First-principles data

compound, space group, theory, bulk modulus [GPa]
Mo-Rh-Zn compound MoRh5Zn4, "P4/mmm, #123", r2SCAN, 213